Re₂VTa₂ (space group No. 123) was studied in phonons alone in PBEsol, at 300 K, with spin-orbit coupling, where its phonon-limited resistivity at 300 K, with spin-orbit coupling equals 5.93 μΩ cm and its mean free path of electrons at 300 K, with spin-orbit coupling equals 28.9 nm.

TlHf₂C MAX phase was studied in phonons alone in PBEsol, at 300 K, with spin-orbit coupling, where its phonon-limited resistivity at 300 K, with spin-orbit coupling equals 12.36 μΩ cm and its mean free path of electrons at 300 K, with spin-orbit coupling equals 18.2 nm.

Mo₄Ta₂C₃N₃ (space group No. 44) was studied in phonons alone in PBEsol, at 300 K, with spin-orbit coupling, where its phonon-limited resistivity at 300 K, with spin-orbit coupling equals 10.57 μΩ cm and its mean free path of electrons at 300 K, with spin-orbit coupling equals 31.2 nm.

Within phonons alone in PBEsol, at 300 K, with spin-orbit coupling, BeHf₂B (space group No. 38) is found to have a phonon-limited resistivity at 300 K, with spin-orbit coupling of 48.21 μΩ cm and a mean free path of electrons at 300 K, with spin-orbit coupling of 2.5 nm.